Task: estimate the RPBE result for Os₃Au/Ru(0001) (ε = −1%, T = 150 °C, p = 100 Pa).
Answer: minimum energy change for swapping with a second-layer atom -0.24 eV, O + H reaction barrier 1.67 eV and Ea(OH + H) 0.87 eV

Q: What does r2SCAN meta-GGA give for the Lu-Y-Hg compound LuYHg₂ (Fm-3m)?
A: The mean atomic volume is 24.6 Å3/atom.